crystal & case & method & remark & result \\
\hline
vacuum-separated HfO$_{2}$ (101) slab containing 6 cation planes and constructed from the tetragonal structure (space group P42/nmc) & indexed with a = 3.6 Å, b = 3.6 Å, c = 5.2 Å, no adsorbates & one-shot HSE06 on r2SCAN+rVV10 orbitals and geometries & not checked against measurements; the k-mesh can miss a band edge & VBM depth below the mean vacuum level of the two faces 7.91 eV; depth of the conduction band minimum below the vacuum level, averaged over both faces 1.93 eV; calculated bandgap energy (counting any surface states) 6.0 eV \\
a free-standing (001) film of 5 cation layers cut from tetragonal (P42/nmc) ZrO2 & indexed on a 3.6 × 3.6 × 5.2 Å cell, bare & r2SCAN+rVV10 & not checked against measurements; the k-mesh can miss a band edge & VBM depth below the mean vacuum level of the two faces 7.60 eV; depth of the conduction band minimum below the vacuum level, averaged over both faces 3.68 eV; calculated bandgap energy (counting any surface states) 3.9 eV \\
a free-standing (110) film of 6 cation layers cut from tetragonal (P42/nmc) Hf0.5Zr0.5O2 & indexed on a 3.6 × 3.6 × 5.2 Å cell, Hf and Zr in alternate planes, at -3% biaxial strain, bare & r2SCAN+rVV10 & the same calculation in HSE06 missed its lab check; it may have no barrier to the lower form; only metastable; the k-mesh can miss a band edge & ionisation energy I from bulk E$_{v}$ (mean of top and bottom faces) 8.29 eV \\